Calculations on Ni substituting for Au in δ-AuSn in P63/mmc (1 in 16) with HSEsol (remark: doubtful) yield a density of states within about 0.4 eV of the Fermi level of 0.262 states/eV per atom. Calculations on neutral Ti on the Ir site (Ti_Ir) in Ir1 Si1 Ti1 in Pnma (24-atom supercell) with BLYP (remark: doubtful: the average over energy may be far from the value at the Fermi level itself, and can even change the other way) yield a density of states within about 0.4 eV of the Fermi level of 0.669 states/eV per atom. Calculations on Ca1 Fe4 La3 O12 in Pm with DFT-LDA yield a density of states within about 0.4 eV of the Fermi level of 0.463 states/eV per atom, a spin polarisation near the Fermi level of -42.62 % and a largest spin moment on one atom of 3.360 μB. With HSE, we obtain for a Cd atom occupying a Cu lattice site (Cd_Cu) in Co1 Cu2 La8 in C2/m (sublattice concentration 1/6) a density of states within about 0.4 eV of the Fermi level of 0.913 states/eV per atom. With HSE, we obtain for a 2D slab of Se4 Sn1 Zr1 a density of states within about 0.4 eV of the Fermi level of 0.081 states/eV per atom. With r²SCAN, we obtain for a Zn atom occupying an Al lattice site (Zn_Al) (next to 4 N) in Al3 As1 N2 in P63mc (sublattice concentration 1/24) a density of states within about 0.4 eV of the Fermi level of 0.072 states/eV per atom. Calculations on neutral La on the Zn site (La_Zn) in Cu1 La4 Zn1 in P4/mmm (24-atom supercell) with SG4 yield a density of states within about 0.4 eV of the Fermi level of 1.360 states/eV per atom. Calculations on neutral interstitial O (O_i) in Sn1 Ti2 in I4/mmm (27-atom supercell) with r²SCAN yield a density of states within about 0.4 eV of the Fermi level of 0.838 states/eV per atom. With r2SCAN+SOC, we obtain for C4 Nb7 Ta1 in Cm (mid pair) a density of states within about 0.4 eV of the Fermi level of 0.343 states/eV per atom. With r²SCAN, we obtain for a Cu atom occupying a Co lattice site (Cu_Co) in As3 Co3 Ni1 S5 in R3 (sublattice concentration 1/6) a density of states within about 0.4 eV of the Fermi level of 0.448 states/eV per atom. Calculations on neutral Si on the Ag site (Si_Ag) in Ag2 Si2 Y1 in I4/mmm (25-atom supercell) with optB88-vdW yield a density of states within about 0.4 eV of the Fermi level of 0.303 states/eV per atom. With HISS, we obtain for an I atom occupying a Te lattice site (I_Te) in In2 Te1 in P-3m1 (sublattice concentration 1/9) (remark: doubtful) a density of states within about 0.4 eV of the Fermi level of 0.214 states/eV per atom. With HSE, we obtain for Au6 Ca1 La2 in P6/mmm a density of states within about 0.4 eV of the Fermi level of 0.518 states/eV per atom. Calculations on an Al atom occupying a Zn lattice site (Al_Zn) in Mn1 Ni6 Zn1 in P4/mmm (sublattice concentration 1/4) with GGA-PBEsol yield a density of states within about 0.4 eV of the Fermi level of 1.147 states/eV per atom, a spin polarisation near the Fermi level of -2.11 %, a net spin moment of the cell of 21 μB and a largest spin moment on one atom of 2.962 μB. Calculations on Mo3 Sb7 in Im-3m with GGA-PBEsol yield a density of states within about 0.4 eV of the Fermi level of 0.839 states/eV per atom. Calculations on a P atom occupying a Se lattice site (P_Se) (site 3 of 3) in Au1 Se5 Y6 in C2/m (dopant: P, 20%) with HISS+SOC yield a density of states within about 0.4 eV of the Fermi level of 0.323 states/eV per atom. Calculations on a B atom occupying a C lattice site (B_C) in C4 Nb1 Ta4 in I4/m (sublattice concentration 1/16) with r2SCAN+rVV10 yield a density of states within about 0.4 eV of the Fermi level of 0.334 states/eV per atom. Calculations on a Hf atom occupying a Zr lattice site (Hf_Zr) in Y1 Zn1 Zr1 in Cmcm (sublattice concentration 1/12) with HSE yield a density of states within about 0.4 eV of the Fermi level of 0.637 states/eV per atom. Calculations on a neutral Pt vacancy in Fe3PtPdNi7 in Pmm2 (48-atom cell) with GGA-PBEsol yield a density of states within about 0.4 eV of the Fermi level of 0.890 states/eV per atom, a spin polarisation near the Fermi level of -57.83 %, a net spin moment of the cell of 56.11 μB and a largest spin moment on one atom of 3.032 μB. Calculations on a Mo atom occupying a Co lattice site (Mo_Co) in PdCoO2 delafossite (sublattice concentration 1/7) with optPBE-vdW yield a density of states within about 0.4 eV of the Fermi level of 0.423 states/eV per atom, a spin polarisation near the Fermi level of 17.55 %, a net spin moment of the cell of 2.418 μB and a largest spin moment on one atom of 1.448 μB. With GGA-PBEsol, we obtain for B2 Co1 Fe1 La1 in I-4m2 (remark: doubtful: the average over energy may be far from the value at the Fermi level itself, and can even change the other way) a density of states within about 0.4 eV of the Fermi level of 0.623 states/eV per atom. Calculations on Ni5 P1 Zn1 in P4/mmm with r2SCAN+SOC yield a density of states within about 0.4 eV of the Fermi level of 0.909 states/eV per atom. Calculations on Sn substituting for Ga in Mg2Rh5GaB2 in P4/mbm (1 in 4) with r²SCAN yield a density of states within about 0.4 eV of the Fermi level of 0.251 states/eV per atom. With r2SCAN+D3(BJ), we obtain for a vanadium atom occupying a Zr lattice site in Pt2 Se6 Zr1 in P-3m1 (sublattice concentration 1/4) a density of states within about 0.4 eV of the Fermi level of 0.198 states/eV per atom, a spin polarisation near the Fermi level of 45.58 %, a net spin moment of the cell of 1.697 μB and a largest spin moment on one atom of 1.794 μB.